Calculated properties

- Cs₃S₄U (P2/c): r2SCAN+rVV10 modulus of the U atomic spin moment with SO coupling 1.08 μB
- KNb₃O₁₂Te₂ (Pbcm): DFT-r2SCAN average Bader volume of K 20.2 Å³, average Bader volume of Nb 9.2 Å³, average Bader volume of Te 18.2 Å³, average Bader volume of O 14.8 Å³
- Cs₃Np₂RbTe₆ (C2/m): r2SCAN+rVV10 m*_DOS (electrons) 11 m0, electron effective density of states (Nc) at room temperature 8.6e+20 cm⁻³, E(next same-spin CB) − E(lowest CB) 0.10 eV, effective mass (holes) 1.4 m0, hole density-of-states effective mass 2.3 m0, valence band effective density of states N_v at room temperature 8.5e+19 cm⁻³
- MgCuAuGa (F-43m), 197Au Mössbauer spectrum: DFT-r2SCAN QS(Au) 0.00 mm/s